Formula & Symmetry & System & Method & Remark & Result \\
\hline
α-cristobalite SiO2(101) surface with 4.9 single silanol groups per nm² & - & band of the Si-O stretch of OH bonded to Si (mixed with the bend of CH bonded to two C and Hf; the lower in wavenumber of 2 such; 2 modes per cell) at the reacting site after the step O-H* + HfCp(NMe2)3 → O-Hf(C5H5)(NMe2)2* + HNMe2, 1.6 nm² per periodic cell & r2SCAN+rVV10 & such values missed their lab check in r2SCAN+rVV10; the product may have lower forms & harmonic wavenumber of the lowest mode in the band 906 cm-1; harmonic wavenumber of the highest mode in the band 920 cm-1; harmonic frequency (E ⊥ surface) 920 cm-1; infrared absorption wavenumber (harmonic approx., in-plane field) 907 cm-1 \\
CH3NCCH2* dissociation to CH3N* + CH2C* on Ni2Al3(10-11)-Al & - & - & optB88-vdW//rev-vdW-DF2 & the same calculation in rev-vdW-DF2 missed its lab check; the barrier may be far too high, as the path may not begin at the reactant's lowest pose & ETS − EIS, with the adsorbed reactant as initial state 1.56 eV; TS energy vs. gas-phase reactant -1.73 eV \\
an N dangling bond (backed by two Si) with S in place of the N near the interface of Si2N2O on Si(001) & - & 0.4 Å into the amorphous Si2N2O from interface 1 & HISS & one site in one model; a metastable level in HSE06; the defect moves or rebonds away from this site; a nearby site is lower; a lower state of another sort isn't counted; includes a wider rearrangement of the stack; its depth differs with its charge; the same calculation in HSE06 missed its lab check & (+2/+1) charge transition level above the Si VBM 1.01 eV \\
hydrogenated amorphous silicon carbonitride (SiCN:H) with 21% H (modelled as Si46N32C26H28) & - & reaction Si-C + HCl → Si-Cl + H-C of one molecule with one Si-C bond, mean over 2 typical bonds & rev-vdW-DF2 on r2SCAN+rVV10 geometries & the same calculation in r2SCAN+rVV10 missed its lab check on reaction energies; the glass is a bond-switching model; this glass's gap and easiest reactions may be those of defects; many such bonds gave no path & reaction energy relative to the gas-phase molecule and the pristine glass (negative = exothermic) -0.35 eV \\
TaN & P-62m & interstitial iodine, I_N plus the kicked-out N atom, p_I2 = 1 bar, competing compounds not considered & DFT (r2SCAN) & not checked against measurements; the small cell strains the interstitial, raising its energy & log₁₀ ceq (dissolved I atoms per host atom, T = 100 °C) -179.2; log₁₀ ceq (dissolved I atoms per host atom, T = 400 °C) -101.6; log₁₀ ceq (dissolved I atoms per host atom, T = 800 °C) -65.6 \\
CH3CH2OH* → CH3CH2O* + H* on Rh(111) at a MeCp precoverage of 1.9 nm⁻² & - & slab cell with a surface area of 1.57 nm² & optB88-vdW//rev-vdW-DF2 & the same calculation in rev-vdW-DF2 missed its lab check on clean surfaces' barriers & ETS − EIS, with the adsorbed reactant as initial state 0.64 eV; reverse barrier height, Eb,rev, from products at infinite separation on the surface 0.75 eV \\
gas-phase protolysis InCp + CH3C(O)OH → In(CH3C(O)O) + CpH & - & - & ωB97X-D3(BJ) & - & length of the new indium–oxygen bond in the first reaction product 2.32 Å; MBO of the newly formed In–O bond in product 1 0.74; Hirshfeld atomic charge of indium in product 1 0.40 e; length of the newly formed H–C bond in the second product 1.11 Å; Mayer bond index for the H-C bond formed in the second product 0.92 \\
single interstitial Ga atom in a-TaB2 & - & seeded in the largest open-volume sites and relaxed, site-averaged & DFT (r2SCAN) & a learned potential made the glass & QTAIM charge of Ga at the equilibrium position 0.12 e; VB(Ga), relaxed site 12.5 Å³; m_Ga at the local minimum 0 μB; separation of the gallium atom from its closest neighbor in the relaxed state 2.06 Å \\
bare W(110) surface & - & ordered monolayer of C6H6O (R-OH → RO* + ½ H2, R = phenyl), 2-molecule cell, 4.04 molecules/nm² & r2SCAN+rVV10 on rev-vdW-DF2 geometries & not checked against measurements; a ring has leant over, and binds through its carbons & energy change per molecule on reaction of the gas with the uncoated surface (negative if energy is released) -2.43 eV \\
unsupported (100) nanosheet comprising 6 cationic layers of orthorhombic Pbcn-ZrO2 & - & indices based on a 5.0 × 5.6 × 5.2 Å unit cell, F substituted for 1 O per 29 Å² on each face, 2 F per O removed & one-shot HSE06 on r2SCAN+rVV10 orbitals and geometries & not checked against measurements; the Pbcn crystal isn't quite a minimum; the k-mesh can miss a band edge & EA (bulk band edge, mean of both faces) 3.44 eV \\
Si-N cleavage reaction in silicon nitride wet etching by aqueous OH⁻ (model cluster Si(OH)3-NH2) & - & 2 extra explicit H2O, [etchant] = 1 M, associative pathway & LC-ωPBE-D3(BJ)/SMD//B3LYP-D4 & this method missed its lab check; ωB97M-V's Si-N barriers are far below those from measured etch rates & activation free energy at 25 °C (largest rise from the reactants or any earlier minimum) 45.9 kJ mol⁻¹; lg(k/s⁻¹) per bond from Eyring theory at 25 °C and c(etchant) = 1 mol/L 4.8 \\
Zn_2 on the Ru(0001) surface with θ_H = 1 ML in fcc hollows & - & lowest-energy 3D or upright configuration & r2SCAN+rVV10 & - & minimum Zn-Zn interatomic distance in the cluster 2.41 Å; d_min(H_surf) 1.95 Å; cluster charge by Bader (QTAIM) partitioning 0.60 e; sum of the Hirshfeld spin moments of the cluster atoms 0.0 μB; E_adh (vs. isolated cluster at its as-adsorbed geometry, positive if bound) 1.70 eV \\
amorphous ternary oxide containing indium and gallium in a mole ratio of 1 to 1 & - & O atom (bonded to 1 In and 2 Ga; 3.20 Å from the defect) at interstitial H (charge +1; as a hydroxyl; nearest metals Ga at 2.4 Å, Ga at 2.7 Å, In at 2.8 Å, In at 2.8 Å and In at 2.8 Å) & DFT (r2SCAN) & not checked against measurements; a learned potential made the glass; without the cell's charged background, about 0.2 eV higher per unit of positive charge; with the core hole its sign may differ & initial-state contribution to the O 1s binding energy shift from the average over O atoms in the defect-free film 0.36 eV; ΔEB(O 1s, initial state) with respect to the same site in the defect-free cell 0.06 eV \\
defect complex of C_O and F near the interface of amorphous SiO2 on amorphous InGaZnO4 & - & 1.7 Å from interface 1 on the amorphous InGaZnO4 side & hybrid DFT (HSE06) & one site in one model; the passivant doesn't stay bonded at the defect & total spin magnetic moment (q = +4) 1 μB; largest atomic Hirshfeld spin population, on C, charge state +4 0.53 μB \\
clean GaN (10-10) facet & - & reaction Al(CH3)3(g) → Al(CH3)2* + CH3* (dissociative adsorption; Al(CH3)2 goes to the N atom and CH3 to the Ga atom) at two top atoms that face each other across a trough (bare Ga and bare N), in-plane supercell area 1.32 nm² & r2SCAN+rVV10 & not checked against measurements & adsorption energy before reaction (negative if bound) -2.13 eV; energy of the product relative to the separated reactants -2.45 eV \\
in-plane Hf diffusion at the Cu(111)/TiN(111) coincidence interface (Ti-terminated TiN) & - & surface cell ratio 4:3, misorientation 30°, ε1 = -2.4% and ε2 = -2.4% in TiN & DFT (r2SCAN) & this method missed its lab check; an idealized interface & [-101] diffusion activation energy, migration plus any defect formation 1.18 eV; [1-21] diffusion activation energy, migration plus any defect formation 1.18 eV \\
amorphous ternary oxide containing indium and gallium in a mole ratio of 2 to 1 & - & In atom (bonded to 6 O; 3.40 Å from the defect) at an O vacancy holding one H (charge -1; as H on metal; the missing O was bonded to 2 In and 1 Ga; nearest metals In at 1.9 Å, In at 2.0 Å, Ga at 2.8 Å, In at 3.4 Å and In at 3.4 Å) & DFT (r2SCAN) & such values missed their lab check, which had only other elements; a learned potential made the glass; it may ionize in a larger cell; metals trap two of the electrons, and in HSE06 such forms are almost never as stable as charge +1; includes a lasting rearrangement of the glass; the sign means little, as η is near 1 & quadrupole coupling constant C_Q of ¹¹⁵In -302 MHz; EFG asymmetry parameter η 0.98 \\
4H-SiC & P63mc & Hf on Si's site, 4H polytype, quasi-cubic (k) Si site, neutral & r2SCAN + T-matrix & not checked against measurements & f_res,min from the phonon scattering phase shifts, sharp or broad resonance 3.3 THz \\
gaseous Mo(NtBu)(NH2) & - & name: amido(tert-butylimido)molybdenum & G0W0@ωB97X-D3(BJ)//ωB97X-D3(BJ) & not checked against measurements & ionization energy of occupied level 7, counted from the highest, degenerate levels grouped 9.6 eV; ionization energy of occupied level 8, counted from the highest, degenerate levels grouped 10.0 eV; ionization energy of occupied level 9, counted from the highest, degenerate levels grouped 10.4 eV; ionization energy of occupied level 10, counted from the highest, degenerate levels grouped 11.8 eV; ionization energy of occupied level 11, counted from the highest, degenerate levels grouped 12.1 eV; ionization energy of occupied level 12, counted from the highest, degenerate levels grouped 12.2 eV \\
otherwise clean InN(10-10) & - & reaction Cl* + H* → HCl(g) (recombinative desorption) at two bonded surface atoms (In-Cl and N-H), 1.61 nm² cell & r2SCAN+rVV10 & this method missed its lab check on barriers; no saddle was found & activation energy Ea 3.28 eV \\
H-terminated Ge(111) (one H per surface Ge atom) & - & ordered monolayer of the alkene C8H8 (Ge-H* + R-CH=CH2 → Ge-CH2CH2R*, R = phenyl), 2-molecule cell, 4.81 molecules/nm² & rev-vdW-DF2 & this kind of calculation missed its lab check; such tilts were far too large & mean tilt angle θ of the tails relative to the surface normal 7.5 deg \\
the reaction AlCl3* → AlCl2* + Cl* on Al/Ir-terminated IrAl(110) precovered with 15.6 Ir per nm² & - & 1.02 nm² cell & optB88-vdW//rev-vdW-DF2 & the same calculation in rev-vdW-DF2 missed its lab check on clean surfaces' barriers & TS energy vs. gas-phase reactant -2.01 eV \\
AlMe2(OiPr) adsorbed on bare GaAs(110) & - & adsorbed without dissociation, 0.74/nm² & HSE06-D3//r2SCAN+rVV10 & the same calculation in r2SCAN+rVV10 missed its lab check; counts from the monomer, though the vapour can be largely dimers & adsorption energy, negative when adsorption is favourable -1.97 eV \\
Ru(PF3)4* dissociation into Ru(PF3)3* and PF3* on the Al/Ru-terminated RuAl(110) surface & - & - & r2SCAN+rVV10//rev-vdW-DF2 & the same calculation in rev-vdW-DF2 missed its lab check; the slab's lower magnetic state isn't used & ETS − EIS, with the adsorbed reactant as initial state 0.55 eV \\